Simulation summary

hybrid DFT (HSE06) gives NaSeO4 (space group P-1) (on the lattice of NaSO4) a theoretical energy gap of 5.68 eV.

DFT (r2SCAN) predicts that orthorhombic Cd<sub>2</sub>Zn<sub>2</sub>S<sub>2</sub>SeTe (space group Ama2) has a theoretical energy gap of 0.65 eV.